DFT results

amorphous Si<sub>2</sub>N<sub>2</sub>O with surface coverages of 1.7 nm⁻² for NH<sub>2</sub>, 3.4 nm⁻² for OH and 3.4 nm⁻² for NH, reaction Ge2H6 → Ge2H5* + H* (with the H going to the surface's N or O, opening one of the surface's Si-N bonds), 1.18 nm² periodic slab, gas held at 10 Pa
functional: transition-state theory on optB88-vdW//r²SCAN+rVV10
remark: r2SCAN+rVV10 missed its lab check on sticking probabilities; an unconfirmed saddle; its edge-sharing tetrahedra may be unusually reactive; one patch of a glass that a learned potential made; the product can fall back, so it assumes a further step that takes 1 s; the saddle may be that of another motion; the slab has a lower form; with estimated vibrations
log10 of the net turnover frequency in s⁻¹ at 150 °C, neglecting competing reactions: -13.2
log10 of the net turnover frequency in s⁻¹ at 250 °C, neglecting competing reactions: -12.9
log10 of the net turnover frequency in s⁻¹ at 350 °C, neglecting competing reactions: -12.9
log10 of the net turnover frequency in s⁻¹ at 450 °C, neglecting competing reactions: -12.9

amorphous SiO2 with 4.1 OH per nm², reaction O-[C3H9Si]* + WF6 → O-WF5* + [C3H9Si]F at a full inhibitor layer of (dimethylamino)trimethylsilane (bound by SiMe3(NMe2) + H* → SiC3H9* + C2H7N; 2.8 per nm²), less one molecule per cell,, 1.45 nm² cell, gas at 10 Pa
functional: transition-state theory on optB88-vdW//r²SCAN+rVV10
remark: not checked against measurements; one patch of a glass that a learned potential made; the slab has a lower form; with estimated vibrations
log10 of the net turnover frequency in s⁻¹ at 250 °C, neglecting competing reactions: -15.0
log10 of the net turnover frequency in s⁻¹ at 400 °C, neglecting competing reactions: -11.7
log10 of the net turnover frequency in s⁻¹ at 550 °C, neglecting competing reactions: -9.6

amorphous HfO2 with 6.7 OH per nm², carrying the product of MoOCl4 → MoOCl3* + Cl*, reaction MoOCl3* + H2 → MoHCl3(OH)* (with further changes of bonds), 1.19 nm² cell, gas at 10 Pa
functional: transition-state theory on HSE06-D3(BJ)//r²SCAN+rVV10
remark: not checked against measurements; one patch of a glass that a learned potential made; other bonds change too; the precursor's own reaction is doubtful; the product can fall back, so it assumes a further step that takes 1 s; the reference surface relaxed to a lower form; with estimated vibrations
log10 of the net turnover frequency in s⁻¹ at 150 °C, neglecting competing reactions: -19.8
log10 of the net turnover frequency in s⁻¹ at 250 °C, neglecting competing reactions: -15.6
log10 of the net turnover frequency in s⁻¹ at 350 °C, neglecting competing reactions: -12.7
log10 of the net turnover frequency in s⁻¹ at 450 °C, neglecting competing reactions: -11.1

amorphous Si<sub>3</sub>N<sub>4</sub> with surface densities of 4.3 NH<sub>2</sub> and 4.3 NH per nm², reaction N-H* + Ru(EtCp)2 → N-Ru(EtCp)* + EtCpH (Ru(EtCp)2 = bis(ethylcyclopentadienyl)ruthenium) at a full inhibitor layer of 2,2,6,6-tetramethyl-3,5-heptanedione (enol) (bound by Hthd + NH2* → C11H19O2* + NH3; 1.7 per nm²), less one molecule per cell,, 1.16 nm² periodic slab, gas held at 10 Pa
functional: transition-state theory on HSE06-D3(BJ)//r²SCAN+rVV10
remark: not checked against measurements; crowded by its periodic images; its edge-sharing tetrahedra may be unusually reactive; one patch of a glass that a learned potential made; the product can fall back, so it assumes a further step that takes 1 s; the reference layer relaxed to a lower form; the slab has a lower form; with estimated vibrations
log10 of the net turnover frequency in s⁻¹ at 150 °C, neglecting competing reactions: -26.1
log10 of the net turnover frequency in s⁻¹ at 250 °C, neglecting competing reactions: -20.5
log10 of the net turnover frequency in s⁻¹ at 350 °C, neglecting competing reactions: -16.6